Computed values

Compound, System, Theory, Remark, Result
H on O's site in a stack of monoclinic HfO2(010) between TiN(001) electrodes with 7.5 more O per nm², "10.0 Å from the electrode's outer plane at interface 1, in the monoclinic HfO2, at a site bonded to 3 Hf, 9.4×10¹³ per cm²", LAK, one site in one model; not checked against measurements, "formation energy at the Fermi energy of the electrode, using H2 and O2 molecules as chemical potential references 4.71 eV"
Ti vacancy in a stack of amorphous Ta2O5 between TiN(001) electrodes with 5.2 more O per nm², "in the electrode's outer plane at interface 1, at a site bonded to 5 N + 1 O, 8.6×10¹³ per cm²", r²SCAN, one site in one model; not checked against measurements, "defect formation energy with EF at the electrode Fermi level, relative to bulk hcp Ti 4.41 eV"